Computed values

With DFT (PBEsol), we obtain for tetragonal ZrNi2Si2 (#139) a bulk modulus of 185 GPa.
Calculations on monoclinic K3RbAu2P2 (#6) with DFT (PBEsol) yield a bulk modulus of 24 GPa.
With DFT (PBEsol), we obtain for triclinic Li6Cl2I3Br (#1) a bulk modulus of 19 GPa.
Calculations on InGaAl3Sb5 (Imm2) with DFT (PBEsol) yield a bulk modulus of 51 GPa.